DFT results

When FeSn2 (I4/mcm, No. 140) is calculated with PBE, the total magnetic moment per atom is 0.00 μB/atom.
When LiIO4 (P21/c, No. 14) is calculated with r²SCAN, the volume per atom is 11.1 Å³ per atom.
We ran r²SCAN on Cu2NiSnS5 (R3m, No. 160) and found that its calculated VBM–CBM gap is 0.00 eV.
We ran r²SCAN+rVV10 on RbMnSe2 (I-4m2, No. 119) and found that its ρ_calc is 4.47 g cm⁻³, its decomposition energy (negative if stable) is 130 meV per atom, its cohesive energy of the solid is 3.40 eV atom⁻¹ and its DOS(E_F) is 0.42 per eV per atom.